First-principles data

crystal; functional; remark; Hirshfeld partial charge on Rh in the reaction product [e]
the gas-phase oxidative addition RhH(PF3)3 + N2H4 → RhH(NH2)2(PF3)3; ωB97X-D3(BJ); "a species has a lower, rearranged form; a species is a high-lying quintet, not what would really form"; 0.14